Calculated properties

PBE predicts that BaPbZr₂O₆ (Pm) (remark: doubtful: it includes the strain energy of another functional's geometry) has an enthalpy of formation of -3.05 eV/atom.